Q: What does LDA on r2SCAN+rVV10 geometries give for bulk body-centred tetragonal (P42/mnm) AlN (remark: not checked against measurements)?
A: The total energy minus that of bulk wurtzite (B4, P63mc) is 81.2 meV per cation.